monoclinic HfO₂, point defect Y(Hf), charge +1, spin 1, about C1 symmetry, nucleus: O with 3 Hf at 2.09 to 2.25 Å and 1 O at 2.38 Å, 3.87 Å from the atom with the most spin; DD-PBE0 on HSE06 geometries (remark: a lower, rearranged state exists); isotropic hyperfine parameter a for ¹⁷O -23.1 MHz; anisotropic ¹⁷O hyperfine coupling constant b (A∥ = a + 2b) -36.1 MHz; ¹⁷O quadrupole coupling constant -7.69 MHz; Voronoi spin population of the atom 0.456 electrons
alpha-quartz SiO₂ (P3₂21, no. 154), (P(Si)–Fᵢ) defect complex, charge +1, spin 1/2, about C1 symmetry, nucleus: O with 2 Si at 1.63 to 1.65 Å, 2.18 Å from the atom with the most spin; HSE06 (remark: HSE06, which gave the structure, may spread the hole too far); isotropic hyperfine parameter a for ¹⁷O -65.7 MHz; anisotropic ¹⁷O hyperfine coupling constant b (A∥ = a + 2b) -31.9 MHz; ¹⁷O quadrupole coupling constant -4.56 MHz; η 0.53; Voronoi spin population of the atom 0.184 electrons; atomic s spin population ρ_s (PAW sphere) 0.009 electrons
α-Al₂O₃ (R-3c, no. 167), point defect V(Al), charge +2, spin 3/2, about C1 symmetry, nucleus: O with 4 Al at 1.88 to 2.04 Å, 5.12 Å from the atom with the most spin; PBEsol on HSE06 geometries (remark: a lower, rearranged state exists; the state is in doubt); isotropic hyperfine parameter a for ¹⁷O -5.75 MHz; anisotropic ¹⁷O hyperfine coupling constant b (A∥ = a + 2b) -11.1 MHz; Voronoi spin population of the atom 0.205 electrons